r²SCAN on HSE06 geometries run on diamond cubic silicon, arsenic on a lattice site paired with carbon in an interstitial position, charge 0, spin 1/2, about Cs symmetry, nucleus: Si with 4 Si at 2.35 to 2.36 Å, 3.32 Å from the atom with the most spin, mean of 2 alike (remark: sensitive to the k-mesh; the isotropic part lacks core polarization) finished: ²⁹Si a_iso = -34.3 MHz, silicon-29 dipolar hyperfine coupling constant (A∥ − A_iso)/2 = -4.36 MHz
HSE run on β-silicon nitride, silicon-site titanium paired with hydrogen in an interstitial position, charge 0, spin 1/2, about Cs symmetry, nucleus: Si with 4 N at 1.67 to 1.75 Å, 3.02 Å from the atom with the most spin, mean of 2 alike (remark: the isotropic part lacks core polarization) finished: ²⁹Si a_iso = -14.3 MHz, silicon-29 dipolar hyperfine coupling constant (A∥ − A_iso)/2 = -1.26 MHz
DD-PBE0 on HSE06 geometries run on 4H-SiC in P63mc, F on C's site next to a vacancy of C, 4H polytype, charge +2, spin 1/2, on the quasi-cubic site of C and the quasi-cubic site of C, about C1 symmetry, nucleus: Si with 3 C at 1.87 to 1.90 Å and 1 Si at 2.65 Å, with the most spin (remark: the isotropic part lacks core polarization) finished: ²⁹Si a_iso = -236 MHz, silicon-29 dipolar hyperfine coupling constant (A∥ − A_iso)/2 = -32.9 MHz